Formula, Space group, System, Method, Remark, Result
Cu3Sr(11-20) surface, No. 166, film 4.2 angstroms in thickness, PBEsol, -, work function 3.69 eV
Cu5Pd(100) surface, No. 65, film 7.3 angstroms in thickness, optB88-vdW, doubtful: it includes the strain energy of another functional's geometry, surface energy 1.86 J/m²
Ca2LaAl9, C2/m, -, r2SCAN, -, density of states within about 0.4 eV of the Fermi level 0.417 states/eV per atom
HfS4V, No. 164, "Ga-for-vanadium substitution (Ga_V), 1 in every 6 substituted", r2SCAN+D3(BJ), -, lattice constant a 3.519 Å; lattice constant c 22.93 Å; mean distance from the doped site to its 6 nearest neighbours 2.729 Å; change in volume per atom 3.331 %
A15 Cr3Ir, -, "Ga-for-Ir substitution (Ga_Ir), 1 in every 8 substituted", r2SCAN-L, -, substitution energy -0.05 eV
AuGa2(111) surface, No. 225, film 10.5 angstroms in thickness, r2SCAN, -, work function 4.39 eV
FH2K3, No. 139, "O-for-F substitution (O_F), 1 in every 9 substituted", PBEsol, -, net spin moment of the cell 0.942 μB; largest spin moment on one atom 0.617 μB
Ge2Hf3Ni2Si2Zr, No. 8, -, BEEF-vdW, -, density of states within about 0.4 eV of the Fermi level 0.502 states/eV per atom
L21 Co2FeGa, -, "Nb-for-Fe substitution (Nb_Fe), 1 in every 8 substituted", PBEsol, -, lattice constant a 5.672 Å; mean distance from the doped site to its 8 nearest neighbours 2.493 Å; change in volume per atom 1.887 %
stannite CdCu2GeS4, -, -, PET-OMat-S+D3(BJ) (machine-learned potential), -, formation energy -0.48 eV per atom
Cs2KInCl6, Fm-3m, -, optB86b-vdW, -, computed smallest direct gap 3.589 eV
FeTeO3F, P21/c, "neutral O vacancy (site 3 of 3), 48-atom cell", HSE06, not the ground state, computed gap between filled and empty levels 1.027 eV; net spin moment of the cell 38 μB; largest spin moment on one atom 4.197 μB
CdCsKPb, No. 40, "In-for-Pb substitution (In_Pb), 1 in every 8 substituted", r2SCAN+rVV10, -, net spin moment of the cell 1 μB; largest spin moment on one atom 0.138 μB
Al6NiTi, No. 5, -, TM, -, density of states within about 0.4 eV of the Fermi level 0.413 states/eV per atom
CuSc4Zr, No. 123, "neutral Sc antisite on the Cu site (Sc_Cu), 24-site supercell", mTASK, -, density of states within about 0.4 eV of the Fermi level 1.134 states/eV per atom
LaPdRuY, No. 216, -, r2SCAN, -, density of states within about 0.2 eV of the Fermi level 0.559 states/eV per atom; mean Fermi velocity 3.910 10⁵ m/s
Ag4AuSn(110) surface, No. 38, film 7.7 angstroms in thickness, BEEF-vdW, doubtful: it includes the strain energy of another functional's geometry, surface energy 0.59 J/m²
LaScNiS3, P21/m, "P substituting for S (4-fold site), 1 in 12", PBE0, doubtful, net spin moment of the cell 0.250 μB; largest spin moment on one atom 0.086 μB
Mn2RhSe4, No. 1, -, HSE06, -, largest spin moment on one atom 4.453 μB
HfSe(100) surface, No. 109, film 7.0 angstroms in thickness, HSE06, doubtful, work function 4.29 eV
Pb2Ta15O32, R-3, -, vdW-DF3-opt2, -, density of states within about 0.4 eV of the Fermi level 0.184 states/eV per atom
CuTe2Ti6, -, "(10-10) film, roughly 12 angstroms thick, using the ordered phase's crystallographic axes, outermost titanium atoms replaced by zirconium", LDA, -, magnetic moment 0.03 μB per atom
Ag2SiTe3, Cmc21, "(010) surface, 7.6 Å film", PBEsol, -, electron affinity 4.16 eV
Ga6AlN3P4, R3m, "neutral N-on-P antisite (site 2 of 4), 56-atom cell, from the pure elements", SCAN+rVV10, doubtful: it includes the strain energy of another functional's geometry, formation energy -0.07 eV